Computed values

Within DFT-PBEsol, C5Si4Sn (space group P3m1, No. 156) (-1.2% biaxial strain parallel to (0001)) is found to have a ΔE vs. the undeformed cell of 5.295 meV atom⁻¹ and a mean in-plane stress (negative in compression) of -6.249 GPa.

Within PET-OMat-S+D3(BJ) (machine-learned potential), BiO6ScSn2 (space group Imm2, No. 44) (-3% biaxial strain parallel to (001)) is found to have a ΔE vs. the undeformed cell of 17.34 meV atom⁻¹ and a mean in-plane stress (negative in compression) of -6.024 GPa.